{"compound": "PdAsS", "space_group": "P213", "method": "r²SCAN", "solar absorptivity of a planar surface [%]": 50, "negative of the ratio of the real to the imaginary part of the permittivity at 633 nm": 0.00, "reflectance (633 nm) [%]": 45}
{"compound": "Pt₃Sc₄", "space_group": "P4/mmm", "method": "r²SCAN", "solar absorptivity of a planar surface [%]": 39, "negative of the ratio of the real to the imaginary part of the permittivity at 633 nm": 1.02, "reflectance (633 nm) [%]": 67, "light transmittance τv of a layer of thickness 10 nm under daylight illumination [%]": 49}
{"compound": "In₂Ca", "space_group": "P6₃/mmc", "method": "r²SCAN", "solar absorptivity of a planar surface [%]": 41, "negative of the ratio of the real to the imaginary part of the permittivity at 633 nm": 0.00, "reflectance (633 nm) [%]": 69, "light transmittance τv of a layer of thickness 10 nm under daylight illumination [%]": 10, "reflectivity difference ΔR between polarisations at λ = 633 nm [points]": 9}
{"compound": "ThSbSe", "space_group": "P4/nmm", "method": "r2SCAN+rVV10", "solar absorptivity of a planar surface [%]": 52, "negative of the ratio of the real to the imaginary part of the permittivity at 633 nm": 0.00, "reflectance (633 nm) [%]": 32, "light transmittance τv of a layer of thickness 200 nm under daylight illumination [%]": 0.0, "reflectivity difference ΔR between polarisations at λ = 633 nm [points]": 4, "ωp,mid/ωp,max (principal values)": 1}
{"compound": "Cu₂SrAs₂", "space_group": "I4/mmm", "method": "r²SCAN", "solar absorptivity of a planar surface [%]": 52, "negative of the ratio of the real to the imaginary part of the permittivity at 633 nm": 0.10, "reflectance (633 nm) [%]": 42, "VLT of a 10 nm film [%]": 47}
{"compound": "InTlSr", "space_group": "P6₃mc", "method": "r²SCAN", "solar absorptivity of a planar surface [%]": 38, "negative of the ratio of the real to the imaginary part of the permittivity at 300 nm": 0.87, "reflectance (300 nm) [%]": 58, "light transmittance τv of a layer of thickness 10 nm under daylight illumination [%]": 15}
{"compound": "L10 GaTi", "method": "r²SCAN", "solar absorptivity of a planar surface [%]": 47, "negative of the ratio of the real to the imaginary part of the permittivity at 555 nm": 0.00, "reflectance (555 nm) [%]": 47, "light transmittance τv of a layer of thickness 10 nm under daylight illumination [%]": 27, "reflectivity difference ΔR between polarisations at λ = 555 nm [points]": 0, "ωp,mid/ωp,max (principal values)": 1}
{"compound": "Lu₃B₂N₂", "space_group": "R3̄m", "method": "r²SCAN", "solar absorptivity of a planar surface [%]": 65, "negative of the ratio of the real to the imaginary part of the permittivity at 633 nm": 0.00, "reflectance (633 nm) [%]": 31, "light transmittance τv of a layer of thickness 10 nm under daylight illumination [%]": 46}
{"compound": "Heusler Pd₂LiSi", "method": "r²SCAN", "solar absorptivity of a planar surface [%]": 26, "negative of the ratio of the real to the imaginary part of the permittivity at 633 nm": 1.77, "reflectance (633 nm) [%]": 73, "light transmittance τv of a layer of thickness 10 nm under daylight illumination [%]": 58, "reflectivity difference ΔR between polarisations at λ = 633 nm [points]": 0, "imaginary part of the interband dielectric function averaged over 800–2500 nm": 7.1}
{"compound": "Cd₂PdSr", "space_group": "Cmcm", "method": "r²SCAN", "solar absorptivity of a planar surface [%]": 33, "negative of the ratio of the real to the imaginary part of the permittivity at 532 nm": 0.73, "reflectance (532 nm) [%]": 60, "light transmittance τv of a layer of thickness 10 nm under daylight illumination [%]": 40, "reflectivity difference ΔR between polarisations at λ = 532 nm [points]": 13}
{"compound": "Na2Mg11Ga6", "space_group": "R-3m", "method": "r²SCAN", "solar absorptivity of a planar surface [%]": 22, "negative of the ratio of the real to the imaginary part of the permittivity at 350 nm": 2.14, "reflectance (350 nm) [%]": 79, "light transmittance τv of a layer of thickness 10 nm under daylight illumination [%]": 19, "reflectivity difference ΔR between polarisations at λ = 350 nm [points]": 8, "ωp,mid/ωp,max (principal values)": 0.85}
{"compound": "PtY₄Te₃", "space_group": "Pm3̄m", "method": "r²SCAN", "solar absorptivity of a planar surface [%]": 55, "negative of the ratio of the real to the imaginary part of the permittivity at 633 nm": 0.00, "reflectance (633 nm) [%]": 23, "light transmittance τv of a layer of thickness 10 nm under daylight illumination [%]": 69}
{"compound": "W₃NbTe₆Se₂", "space_group": "Pmm2", "method": "r2SCAN+rVV10", "solar absorptivity of a planar surface [%]": 63, "negative of the ratio of the real to the imaginary part of the permittivity at 633 nm": 0.00, "reflectance (633 nm) [%]": 42}
{"compound": "Y2SnSe", "space_group": "R-3m", "method": "r²SCAN", "solar absorptivity of a planar surface [%]": 59, "negative of the ratio of the real to the imaginary part of the permittivity at 633 nm": 0.00, "reflectance (633 nm) [%]": 40, "light transmittance τv of a layer of thickness 10 nm under daylight illumination [%]": 37, "reflectivity difference ΔR between polarisations at λ = 633 nm [points]": 8, "imaginary part of the interband dielectric function averaged over 800–2500 nm": 13.8}
{"compound": "Zr₃Te₂", "space_group": "I4/mmm", "method": "r2SCAN+rVV10", "solar absorptivity of a planar surface [%]": 59, "negative of the ratio of the real to the imaginary part of the permittivity at 633 nm": 0.00, "reflectance (633 nm) [%]": 36, "light transmittance τv of a layer of thickness 10 nm under daylight illumination [%]": 35, "reflectivity difference ΔR between polarisations at λ = 633 nm [points]": 0, "imaginary part of the interband dielectric function averaged over 800–2500 nm": 12.2}
{"compound": "Na2CdSn", "space_group": "P63/mmc", "system": "wavelength: 633, thickness: 10", "method": "r²SCAN", "solar absorptivity of a planar surface [%]": 51, "VLT of a 10 nm film [%]": 15, "width of the spectral range with hyperbolic behavior [eV]": 0.00}